DFT results

PET-OMAD-S (machine-learned potential) predicts that SrLaRu2Ge2 (space group P4mm) has a modulus of rigidity (Hill average) of 42.38 GPa, a Hill-averaged Young's modulus of 102.3 GPa, an elastic constant C11 of 150.7 GPa, an elastic constant C12 of 55.13 GPa, an elastic constant C13 of 26.91 GPa and an elastic constant C33 of 63.92 GPa. PET-OMAD-S (machine-learned potential) predicts that cubic AuIn2 intermetallic (space group Fm-3m) has an incompressibility of 68 GPa. LDA predicts that cubic calcium hexafluoroplumbate(IV) (CaPbF6) (space group Fm-3m) has a calculated energy band gap of 3.7 eV. mBEEF predicts that Ba3MgO4 (space group Pmmm) has a calculated energy band gap of 2.3 eV.